DFT results

Crystal & Space group & Theory & Formation energy [eV per atom] \\
\hline
BaSrHf₂O₆ & Amm2, orthorhombic & PBEsol & -3.4 \\